With a mean-field microkinetic model on optB88-vdW//rev-vdW-DF2 (worse than guessing on published processes), we obtain for thermal ALD of Rh on Rh(111) from Rh(EtCp)(cod), then HI, then H2 (doses: 10 Pa for 2 s then 100 Pa for 10 s then 100 Pa for 10 s, with 5 s purges, cod: 1,5-cyclooctadiene) (remark: this model missed its lab check; the model has no sink for the precursor's carbon, so any that stays limits growth; no growth of Rh; that may be false, as this functional puts deposition too far uphill) a net areal density of Rh atoms added per cycle at 100 °C of 0.00 atoms/nm².